Calculated properties

Compound; Case; Functional; Remark; Result
amorphous Al2O3 with 7.2 OH per nm²; reaction benzotriazole → C6H4N3* + H* (by N-H scission), 1.11 nm² cell; r2SCAN+rVV10; "one patch of a glass that a learned potential made; other bonds change too; the slab has a lower form"; "Bader charge of the reacting Al atom at the transition state 2.60 e; Bader charge of the reacting O atom at the transition state -1.34 e; Bader charge of the reacting H atom at the transition state 0.59 e"
clean NiAl (110) facet; "reaction Hf(NMe2)4 → C8H23HfN4* + H* (by C-H scission; Hf(NMe2)4 = tetrakis(dimethylamido)hafnium) at a full inhibitor layer of aniline (bound by aniline → C6H6N* + ½ H2; 4.3 per nm²), 0.92 nm² cell"; r2SCAN+rVV10; "an unconfirmed saddle; the inhibitors move aside, over an unknown barrier"; "Bader charge of the reacting Al atom at the transition state 2.01 e; Bader charge of the reacting C atom at the transition state 0.52 e; Bader charge of the reacting H atom at the transition state -0.15 e"